Simulation summary

| Compound | Symmetry | Theory | Remark | Formation energy [eV per atom] | experiment |
|---|---|---|---|---|---|
| ordered Zn0.75Cd0.25S0.25Se0.75 | R3m | r2SCAN | - | -0.6 | - |
| Hf5Se | C2/m | PBEsol | - | -0.2 | - |
| C2HfTa | R3m | PBEsol | - | -0.6 | - |
| Hf4Ta4SiGe3 | Amm2 | MACE-MPA-0 (machine-learned potential) | - | -0.6 | - |
| PbS2Zn | R-3m | MS2 | doubtful: it includes the strain energy of another functional's geometry | -0.5 | - |
| Mg2ScNbO6 | R3 | optB86b-vdW | doubtful: it includes the strain energy of another functional's geometry | -3.1 | - |
| Ti2WAl3 | Cmmm | r2SCAN+SOC | - | -0.3 | - |
| PtSbSr | P-6m2 | r2SCAN | - | -1.1 | - |
| In3BAs3Sb | Pm | SOGGA | - | 0.2 | - |
| Al3PtTi2 | P3m1 | SevenNet-0 (machine-learned potential) | - | -0.5 | - |
| AuC8CuN6 | Cm | rVV10 | doubtful: it relaxed to a cell whose proportions differ from the given one's by over 8% | 0.4 | - |
| AuBaSn3 | I4mm | HSE06 | - | -0.5 | - |
| La2NbVO8 | I-4m2 | rSCAN | doubtful: it includes the strain energy of another functional's geometry | -3.4 | - |
| Mg6PdRh2 | P-3m1 | r2SCAN+SOC | - | -0.4 | - |
| InLa2Zn | Pmm2 | PET-MAD-S 1.6 (machine-learned potential) | - | -0.5 | - |
| ordered Hg0.75Mg0.25S0.25Se0.75 | Pm | HSE06 | - | -0.6 | - |
| ordered In0.25Al0.75As0.5Sb0.5 | R3m | PBEsol | - | -0.2 | - |
| ordered In0.5Ga0.5As0.5Sb0.5 | Pmn21 | AM05 | doubtful: it includes the strain energy of another functional's geometry | -0.2 | - |
| MgO3V | Cmcm | SOGGA | - | -2.5 | - |
| Al2CuNi | P-6m2 | r2SCAN | - | -0.3 | - |
| HfS4Se2V2 | P-3m1 | r2SCAN+D3(BJ) | - | -1.2 | - |
| Zr2Zn3Ga | Pmm2 | SevenNet-0 (machine-learned potential) | - | -0.4 | - |
| InIrRhTi | I-4m2 | MACE-MPA-0 (machine-learned potential) | - | -0.6 | - |
| gallium(III) telluride | Cc | PBEsol | - | -0.3 | Ga2Te3 (α, F-43m): formation enthalpy = -239 kJ/mol |